Simulation summary

At the PET-OMAD-S (machine-learned potential) level, TaInS2 [P-6m2] (+1% uniaxial strain along [1-100]) shows an E_strained − E_unstrained of 0.756 meV/atom and a uniaxial tensile stress (negative in compression) of 1.169 GPa.

At the HSE06@PBE level, Ga2AlAs3 [I-4m2] (+3% biaxial strain in the (001) plane) shows a computed smallest direct gap of 0.832 eV.